With DFT-r2SCAN, we obtain for the trigonal Si7 Ti10 (0001) surface in P-31m, #162 (half a layer of Ti2Si termination above 3 Si) a Ti surface-atom displacement along the outward normal, referenced to the slab center of -0.09 Å and a Si surface-atom displacement along the outward normal, referenced to the slab center of 0.38 Å.